Calculated properties

reaction AlCpI2* → AlCpI* + I* on Al/Co-terminated CoAl(110) by harmonic transition-state theory on r2SCAN+rVV10//rev-vdW-DF2 (remark: the same calculation in rev-vdW-DF2 missed its lab check on barriers; an adsorbate's ring lies on the surface, and has nearly left its metal; close to its periodic image, so may depend on the cell's size; the slab's lower magnetic state isn't used) => log10 of the backward rate constant in s⁻¹ (300 °C, per site at unit coverages) 7.4
Ti-alloyed polar Pca2₁ HfO2 with Ti on 12.5% of cation sites, polar-phase (111) in-plane lattice, ε∥ = +2%, this phase in its lowest-energy epitaxial orientation, single quasirandom Hf28Ti4O64 supercell by r2SCAN (remark: not checked against measurements) => energy relative to the polar Pca21 film 0.0 meV per formula unit
gaseous CoCp(CO)(NMe3), name: carbonyl(cyclopentadienyl)(trimethylamine)cobalt by binary-encounter-Bethe (BEB) theory on Hartree-Fock orbitals with an ωB97M-V threshold (remark: not checked against measurements; a ground state's spin is unsure) => peak total electron-impact ionization cross section 26.0 Å², electron energy at the peak of the ionization cross section 84 eV
perovskite BaZrO3 supercell of 8 formula units with 2 Zr replaced by Nb and 1 Ba removed, stress-free R-3m structure, most stable ordering found, pseudocubic frame with a ≤ b ≤ c by PBEsol on r2SCAN+rVV10 geometries (remark: not checked against measurements) => mean Born effective charge of Ba along a 2.72 e, mean Born effective charge of Ba along b 2.72 e, mean Born effective charge of Ba along c 2.72 e, mean Born effective charge of Zr along a 6.42 e, mean Born effective charge of Zr along b 6.42 e, mean Born effective charge of Zr along c 6.42 e
the reaction Si2H6* → SiH3SiH2* + H* on Si-terminated tetragonal MoSi2(112) precovered with 7.3 O per nm², 1.24 nm² cell by harmonic transition-state theory on optB88-vdW//rev-vdW-DF2 (remark: the same calculation in rev-vdW-DF2 missed its lab check on clean surfaces' barriers; the surface itself rearranges; the layer rearranges into a lower form than its reference; counts from the reactant's rearranged layer; may include a further rebuilding of the surface; a lower path may have been missed) => log10 of the backward rate constant in s⁻¹ (300 °C, per site at unit coverages) 6.4
tantalum(III) nitride (TaN) (#187), Sb diffusion via vacancies, substitutional on the Ta site, paired with a Ta vacancy, chemical potentials limited by the elemental phases or spontaneous vacancy formation, competing compounds neglected by optB86b-vdW on r2SCAN geometries (remark: the same calculation in r2SCAN missed its lab check; diffusion in real samples may be far faster) => activation energy of diffusion with equilibrium vacancies (Ta-rich) 6.89 eV, activation energy of diffusion with equilibrium vacancies (N-rich) 4.22 eV
reaction of the HF2⁻ anion with ScCl2(H2O)–NHSc(OH)2(H2O) (model compound for ScN) that cleaves the Sc–N linkage in water, 1 M etchant, 3 more waters treated explicitly, bond from the metal to the incoming group forms first by PBE0-D3(BJ)/SMD//B3LYP-D4 (remark: this method missed its lab check; no saddle was found, so a constrained structure stands in for it; includes the metal's uptake of water; the metal may hold too few waters; forms with a further bridge, which can be much lower, were left out) => Gibbs energy of the third transition state relative to the separated reactants (Sc-N breaks and H transfer, 25 °C) -85.9 kJ/mol
adsorbate-free Mo(110), band of the antisymmetric C-H stretch of CH3 bonded to C (the highest in wavenumber of 3 such; one mode per cell) at the reacting site after the step ZnEt2 → ZnEt* + Et*, in-plane cell area of 1.1 nm² by PBEsol (remark: not checked against measurements; the product may have lower forms) => infrared intensity (per cell, field normal to the surface) 0.1 km/mol
Mo self-diffusion along the coincidence interface of Mo(110) with N-terminated TiN(111), surface cell ratio 14:13, misorientation 0.8°, ε1 = 0.2% and ε2 = -2.7% in TiN by PBEsol (remark: the same calculation in r2SCAN missed its lab check; an idealized interface; may depend on the cell's width) => formation energy of the Mo vacancy 1.69 eV, formation energy of the Mo self-interstitial 3.93 eV
elementary step Si2H6* → SiH3SiH2* + H* on Cl-covered Ru(0001) with 5.9 preadsorbed Cl atoms per nm², in-plane cell area 1.02 nm² by harmonic transition-state theory on r2SCAN+rVV10//rev-vdW-DF2 (remark: the same calculation in rev-vdW-DF2 missed its lab check on clean surfaces' barriers; an adsorbate has partly split; it may split as it lands) => log10 of the forward rate constant in s⁻¹ (200 °C) 12.8, log10 of the forward rate constant in s⁻¹ (300 °C) 12.9, log10 of the forward rate constant in s⁻¹ (400 °C) 13.0
bare Ag(111) substrate, ordered monolayer of the alkyne C12H5F17 (R-C≡CH → RCC* + ½ H2, R = 1H,1H,2H,2H-perfluorodecyl), coverage 2.78 molecules nm⁻², 1 per surface cell by rev-vdW-DF2 => number of gauche bonds in the tails 0 per cell, mean number of bonds to the surface 3 per molecule, mean bond length from the molecule's C to the surface's Ag 2.28 Å
GaP (F-43m), recoiling P atom, bonded to 4 Ga, 144-atom cell at 0 K, kicked along [-0.08 -1 -0.75], 33° from pointing at a bonded neighbour, on a line that passes 0.6 Å from the P atom 3.8 Å ahead by r2SCAN molecular dynamics => greatest kinetic energy of any other atom (after a recoil of 20.6 eV) 4.0 eV